bcc elemental iron in Im-3m, no. 229 by LDA → density of states within about 0.2 eV of the Fermi level 1.004 states/eV per atom, mean Fermi velocity 3.965 10⁵ m/s, spin polarisation near the Fermi level 44.44 %, largest spin moment on one atom 2.162 μB [measured: ordered moment 2.18 μB (for Fe, net of 3d and 4s parts, neutron diffraction)]
CdMnTe2 in P-3m1, no. 164 by LDA → density of states within about 0.2 eV of the Fermi level 0.361 states/eV per atom, mean Fermi velocity 4.091 10⁵ m/s, spin polarisation near the Fermi level 0.86 %, largest spin moment on one atom 4.499 μB
AlB4N4Sb in Cm by rev-vdW-DF2 → density of states within about 0.2 eV of the Fermi level 0.140 states/eV per atom
PtCu2Al3 in P4/mmm, no. 123 by PBE → density of states within about 0.2 eV of the Fermi level 0.265 states/eV per atom
Zr2MoRu3Si3 in Amm2 by AM05 → density of states within about 0.2 eV of the Fermi level 0.586 states/eV per atom
LiMg2Ga in Fm-3m by PBE → density of states within about 0.2 eV of the Fermi level 0.291 states/eV per atom, mean Fermi velocity 7.012 10⁵ m/s, shear modulus (Hill average) 20.33 GPa, Young's modulus (Hill average) 52.16 GPa, elastic constant C11 51.35 GPa, elastic constant C12 34.29 GPa
NbHfC2 in R-3m, no. 166 by PW91 → density of states within about 0.2 eV of the Fermi level 0.326 states/eV per atom, mean Fermi velocity 6.189 10⁵ m/s
Ag3Cu3SnSb in Pmm2, no. 25, under 8 GPa by PBE → density of states within about 0.2 eV of the Fermi level 0.215 states/eV per atom
MnPtGa in P63/mmc, no. 194, (0001) biaxial strain, ε = -0.8% by optB86b-vdW → density of states within about 0.2 eV of the Fermi level 0.609 states/eV per atom, spin polarisation near the Fermi level -33.13 %, largest spin moment on one atom 3.283 μB, energy relative to the unstrained cell 2.341 meV/atom, mean in-plane stress, positive in tension -2.972 GPa
RhAuCd4 in I422, no. 97 by PBE (remark: doubtful: the k-mesh, or the interpolation on it, may be too coarse) → density of states within about 0.2 eV of the Fermi level 0.221 states/eV per atom
MnFePtPd in Cmmm, no. 65, (001) biaxial strain, ε = +2% by WC → density of states within about 0.2 eV of the Fermi level 0.988 states/eV per atom, spin polarisation near the Fermi level -47.87 %, largest spin moment on one atom 3.572 μB
Si5CGe4 in R3m, no. 160, +1% strain applied along the [0001] axis by PBEsol → density of states within about 0.2 eV of the Fermi level 0.102 states/eV per atom, energy relative to the unstrained cell 1.133 meV/atom, uniaxial stress, positive in tension 1.913 GPa
TiTaC2 in R-3m, no. 166 by revPBE → density of states within about 0.2 eV of the Fermi level 0.303 states/eV per atom, mean Fermi velocity 6.641 10⁵ m/s
CoPd in P-6m2, no. 187, -2.4% strain applied along the [11-20] axis by LDA → density of states within about 0.2 eV of the Fermi level 1.050 states/eV per atom, mean Fermi velocity 3.257 10⁵ m/s, spin polarisation near the Fermi level -72.62 %, largest spin moment on one atom 1.872 μB [measured: unstrained CoPd (phase not stated): ordered moment 2 μB (for Co, neutron diffraction)]
YLuSbBi in R3m, no. 160 by PBEsol+SOC → density of states within about 0.2 eV of the Fermi level 0.172 states/eV per atom, mean Fermi velocity 6.941 10⁵ m/s
rock-salt cadmium(II) telluride in Fm-3m, no. 225 by r²SCAN → density of states within about 0.2 eV of the Fermi level 0.334 states/eV per atom, mean Fermi velocity 5.254 10⁵ m/s
CrTiZrN3 in Imm2, no. 44, (001) biaxial strain, ε = -1% by PBE → density of states within about 0.2 eV of the Fermi level 0.353 states/eV per atom, spin polarisation near the Fermi level -13.18 %, largest spin moment on one atom 2.079 μB, energy relative to the unstrained cell 3.143 meV/atom, mean in-plane stress, positive in tension -4.879 GPa
LaMnZn2 in P4/mmm, no. 123, -3% strain applied along the [100] axis by PBEsol → density of states within about 0.2 eV of the Fermi level 0.781 states/eV per atom, spin polarisation near the Fermi level -10.26 %, largest spin moment on one atom 3.305 μB, energy relative to the unstrained cell 1.339 meV/atom, uniaxial stress, positive in tension -0.861 GPa
In4PAsSb2 in R3m, no. 160, (0001) biaxial strain, ε = -1% by r²SCAN (remark: doubtful) → density of states within about 0.2 eV of the Fermi level 0.029 states/eV per atom
Ag3Cu3AlSn in Pm, no. 6, (001) biaxial strain, ε = +2.4% by PBE+D3(BJ) → density of states within about 0.2 eV of the Fermi level 0.278 states/eV per atom
Ag6InSn in P4/mmm, no. 123 by LAK (remark: doubtful) → density of states within about 0.2 eV of the Fermi level 0.325 states/eV per atom
fluorite-type scandium(II) hydride in Fm-3m, no. 225 by r²SCAN → density of states within about 0.2 eV of the Fermi level 0.224 states/eV per atom, mean Fermi velocity 5.917 10⁵ m/s, shear modulus (Hill average) 75.70 GPa, Young's modulus (Hill average) 181.9 GPa, elastic constant C11 183.6 GPa, elastic constant C12 60.58 GPa
C11b tungsten silicide, -2.4% strain applied along the [001] axis by PBE → density of states within about 0.2 eV of the Fermi level 0.082 states/eV per atom, energy relative to the unstrained cell 13.84 meV/atom, uniaxial stress, positive in tension -13.37 GPa
PtNi3GeSi3 in Pm, no. 6, -1.5% strain applied along the [100] axis by r²SCAN → density of states within about 0.2 eV of the Fermi level 0.280 states/eV per atom